formula & space group & system & theory & remark & result \\
\hline
Tb3InN & Pm-3m & (110) surface, ending in half a plane of Tb over TbInN & r²SCAN & - & work function φ 2.64 eV \\
Cd1 Mg2 Se4 Zn1 & I4̄2m, tetragonal & missing cadmium atom, in the growth that favours it most & r2SCAN+rVV10 with HSE06 band edges & - & defect formation energy ΔHD,q (q = +2, EF = EV) 1.29 eV; defect formation energy ΔHD,q (q = 0, EF = EV) 2.83 eV; defect formation energy ΔHD,q (q = -1, EF = EV) 3.11 eV; defect formation energy ΔHD,q (q = -2, EF = EV) 4.74 eV \\
As1 P1 Sn1 Zn1 & I2₁2₁2₁, orthorhombic & manganese on the tin site & r2SCAN with HSE06 band edges & further charges may be stable & unpaired-spin count for q = 0 3; unpaired-spin count for q = -1 4; unpaired-spin count for q = -2 5 \\
Mg3P2 & Ia-3 & interstitial H & HSE & - & (+/-) transition level above the valence band 1.44 eV; (+/-) transition level below the conduction band 0.80 eV \\
Al2 In1 Sb3 & Cc, monoclinic & antimony-on-aluminum antisite, site 4a at 0.0 0.42 1.0 & r2SCAN+rVV10 with HSE06 band edges & - & (-/2-) double acceptor level above the valence band 1.57 eV; (-/2-) double acceptor level below the conduction band 0.04 eV \\
(011̄2) C3 Mn1 N3 Na1 surface & R3̄, rhombohedral & outermost layer N, subsurface NaC & r²SCAN & - & theoretical band gap at the surface 0.00 eV \\
(111) Cr3 N1 Nb3 surface & Fd3̄m, cubic & outermost layer 3 Nb, subsurface CrN₃ & r²SCAN & - & work function φ 3.83 eV \\
(001) Ca4 In2 N1 surface & I4₁/amd, tetragonal & outermost layer Ca₂N, subsurface Ca & r²SCAN & - & work function φ 2.47 eV \\
polar orthorhombic hafnia & Pca2₁, orthorhombic & tungsten on the hafnium site & r²SCAN & some electrons of W_Hf(-4) may be the host's own & (3-/4-) transition level above the valence band 4.59 eV \\
(010) Al1 S5 Sr2 Y1 surface & Cmc2₁, orthorhombic & outermost layer S, subsurface S, from the bulk band edges & HSE & - & ionization potential 7.33 eV \\
Li₂CaGeO₄ (lithium calcium germanate) & I4̄2m, tetragonal & missing oxygen atom & HSE & further charges may be stable & (2+/+) double donor level above the valence band 2.33 eV; (2+/+) double donor level below the conduction band 3.84 eV; (+/0) donor level above the valence band 2.51 eV; (+/0) donor level below the conduction band 3.66 eV \\
modified spinel magnesium orthosilicate & - & lithium on the magnesium site, site 4a at 0 0 0 & r2SCAN with HSE06 band edges & further charges may be stable & zero-phonon transition energy for electron capture by the q = 0 defect 5.29 eV; dFC (electron capture, initial charge state 0) 1.32 eV; ⟨ħω⟩ (e⁻ capture, initial q = 0) 82 meV; Huang–Rhys factor S (lower bound, electron capture, q = 0) 16.2; classical CC-diagram barrier to nonradiative electron trapping by a defect of charge 0 2.97 eV; PL peak position for radiative electron capture by the 0 charge state 3.97 eV \\
NbP₀.₇₆₇As₀.₂₃₃ & I4₁md, tetragonal & random solid solution & r²SCAN & - & mixing energy 6.9 meV per atom; interaction parameter Ω 0.077 eV per shared site; ρ 6.82 g/cm^3; (V − V_Vegard)/V_Vegard 0.0 % \\
B6 Hf1 O18 Sr7 & R3̄, rhombohedral & lanthanum on the strontium site, site 3a at 0 0 0 & r2SCAN with HSE06 band edges & further charges may be stable & unpaired-spin count for q = +1 0.00; unpaired-spin count for q = 0 1 \\
(210) Al3 In1 Sb4 surface & P4̄3m, cubic & outermost layer Sb, subsurface InAl, from the bulk band edges & r2SCAN+rVV10 & - & CBM depth below vacuum 3.42 eV \\
CoNi5 & P4/mmm & (100) surface, ending in 2 Ni (out of 3 Ni) over CoNi2 & r²SCAN & - & work function φ 4.42 eV \\